Within HSE12s+SOC, GaAs (P42/mnm) is found to have a calculated bandgap of 1.22 eV. Experiment gives GaAs (F-43m) a band gap of 1.43 eV (bulk). Within BEEF-vdW, a (100) slab of FrCdP (P4/nmm) (9.0 Å film) is found to have a calculated bandgap of 0.20 eV. Within DFT-LDA, a (0001) film of HfSi2 (about 11 Å thick) is found to have a calculated bandgap of 0.00 eV. A (100) slab of LaTi2Rh2 (I4/mmm) (6.4 Å film) was studied in r²SCAN, where its calculated bandgap equals 0.00 eV. Ca4PbGeO8 (Cmmm) was studied in HSE, where its calculated bandgap equals 3.51 eV. Within GGA-PBEsol, Tl2TeCl2Br4 (C2/m) is found to have a calculated bandgap of 2.02 eV. ScB4 (P4/mbm) was studied in HSE, where its calculated bandgap equals 0.00 eV. HfZr3S8 (P2/m) was studied in MGGAC, where its calculated bandgap equals 1.47 eV.